First-principles data

Formula	Space group	System	Theory	Remark	Result
diamond cubic Si	-	substitutional nitrogen complexed with an interstitial nickel atom, net spin 0 μB at charge +1 and 1 μB at charge 0, in a metastable form at charge 0	hybrid DFT (HSE06)	a lower electronic state was found; such barriers missed their lab check, and real ones can be far lower	electron capture barrier from Marcus theory (initial charge state +1) 0.17 eV; classical hole-capture energy barrier from the crossing of the configuration-coordinate curves, initial charge 0 0.00 eV; Marcus-theory energy barrier to hole capture, initial charge 0 0.01 eV
reaction Ni(iPr-amd)2* → Ni(CH3CH(CH3)NC(CH2)NCH(CH3)CH3)(iPr-amd)* + H* on Ni/Si-terminated NiSi(111) precovered with 3.9 I per nm²	-	1.54 nm² cell, iPr-amd: N,N'-diisopropylacetamidinate	RPBE//rev-vdW-DF2	the barrier may be too high, as the path starts above the reactants' lowest state; it binds differently on the clean surface	TS energy shift, covered minus clean surface, gas-referenced 1.11 eV
Ga$_{2}$O$_{3}$ (amorphous)	-	O atom (bonded to 4 Ga; 3.67 Å from the defect) at interstitial H (charge -1; as a hydroxyl; nearest metals Ga at 2.4 Å, Ga at 2.5 Å, Ga at 2.7 Å, Ga at 3.3 Å and Ga at 3.3 Å)	HSE06 on r²SCAN geometries	such values missed their lab check; a learned potential made the glass; metals trap two of the electrons; includes a lasting rearrangement of the glass; the sign means little, as η is near 1	nuclear quadrupole coupling constant C_Q of ¹⁷O 1.91 MHz
trigonal Nb$_{2}$N	P-31m, trigonal	bismuth diffusing by the vacancy mechanism, on Nb's site, paired with a vacancy of Nb, rich limits set by the pure elements or spontaneous vacancies, ignoring other compounds	DFT (r2SCAN)	this method missed its lab check; diffusion in real samples may be far faster	activation energy of diffusion with equilibrium vacancies, Nb-rich 5.46 eV; activation energy of diffusion with equilibrium vacancies, N-rich 3.88 eV
interstitial O near the a-HfO$_{2}$/a-Al$_{2}$O$_{3}$ interface	-	3.2 Å into the amorphous HfO2 from interface 2, bonded to 1 Al + 1 Hf + 1 O at charge +2, bonded to 1 Al + 2 Hf at charge -2	hybrid DFT (HSE06)	one site in one model; this method missed its lab check	effective correlation energy U_eff at charge state 0 1.13 eV
wurtzite AlN	P63mc	C on N's site next to Ge on Al's site, charge -1, spin 1/2, about Cs symmetry, nucleus: Al with 4 N at 1.85 to 1.91 Å, 3.16 Å from the atom with the most spin, mean of 2 alike	r²SCAN on HSE06 geometries	this charge is never the stable one; rough, as it's sensitive to the k-mesh; the isotropic part lacks core polarization	²⁷Al Fermi contact coupling A$_{iso}$ 11.1 MHz; axial part b of the aluminum-27 hyperfine interaction (A∥ = A$_{iso}$ + 2b) 1.19 MHz
hexagonal NbN	P-6m2, hexagonal	F$_\text{i}$ migration, in the fastest direction, along [001], under 1 bar of F2, as if the solution stayed dilute and no compound formed	r²SCAN + harmonic transition-state theory	not checked against measurements	log10 P (permeability in atoms/m/s, T = 100 °C) -30.3; log10 P (permeability in atoms/m/s, T = 400 °C) -8.9; log10 P (permeability in atoms/m/s, T = 800 °C) 1.1
gaseous ZrF4(PH3)	-	name: tetrafluoro(phosphine)zirconium	B2GP-PLYP-D3(BJ)//ωB97X-D3(BJ)	not checked against measurements	adiabatic EA (anion relaxes to weakly associated fragments) 0.24 eV; E(neutral) − E(anion) at the optimised anion geometry (weakly bound fragments) 2.01 eV